Calculated properties

Ca₄Ta₂O₉ (calcium tantalum oxide) (P6₃/m) | r2SCAN meta-GGA | bulk modulus: 108 GPa
Sc6InAl5 (Immm) | r2SCAN meta-GGA (remark: metallic, and in good metals electrons carry most of the heat) | bulk over shear modulus: 1.93 | longitudinal sound speed: 6.09 km/s | transverse sound speed: 3.37 km/s | mean sound speed: 3.76 km/s | Debye temperature: 414 K | minimum lattice thermal conductivity: 0.98 W/(m K)
intermetallic Sr₆RhAu (C2/m) | r2SCAN+rVV10 (remark: metallic, and in good metals electrons carry most of the heat) | bulk over shear modulus: 1.79 | longitudinal sound speed: 2.75 km/s | transverse sound speed: 1.56 km/s | mean sound speed: 1.73 km/s | Debye temperature: 147 K | minimum lattice thermal conductivity: 0.27 W/(m K)
Mg3Cu4Ga2 (C2/m) | r2SCAN meta-GGA | mean Bader basin volume (Mg): 6.7 Å³ | mean Bader basin volume (Cu): 20.4 Å³ | mean Bader basin volume (Ga): 20.9 Å³